Simulation summary

According to r²SCAN, a Si dangling bond (backed by three C) with added O near the interface of SiO2 on the polar faces of 4H-SiC (0.8 Å into the 4H-SiC from interface 1, the Si face, (0001), of 4H-SiC against SiO2) (remark: one site in one model; shallow levels aren't counted; a lower structure may be missing; the passivant also bonds to other atoms; the defect moves or rebonds away from this site) has a stable charge with the Fermi level at the VBM of 4H-SiC of 1 e and a stable charge with the Fermi level at the CBM of 4H-SiC of -1 e.
According to HISS, an O vacancy near the (0001)-oriented 4H-SiC/Al$_{2}$O$_{3}$ interface (amorphous Al$_{2}$O$_{3}$ on 4H-SiC(0001) (Si face), interface no. 1, 5.4 Å from the interface into the Al$_{2}$O$_{3}$, site with 3 Al nearest neighbours) (remark: one site in one model; shallow levels aren't counted; includes a wider rearrangement of the stack; a lower structure may be missing) has a stable charge with the Fermi level at the VBM of 4H-SiC of 2 e and a stable charge with the Fermi level at the CBM of 4H-SiC of 0.00 e.